DFT results

ZrTi2Co3Cu6 [No. 69] by LDA (remark: doubtful: it includes the strain energy of another functional's geometry) → excess enthalpy over a mechanical mixture of I4/mmm ZrCoCu2 and I4/mmm TiCoCu2 9.000 meV/atom